DFT results

compound  space group  method  remark  formation energy referenced to the I-42m phases of Na2TlPO4 and K2TlPO4 [meV atom⁻¹]
tetragonal KNaTlPO4  I-4, #82  MS0  doubtful: the cell and its end members may not have kept one structure  -8.246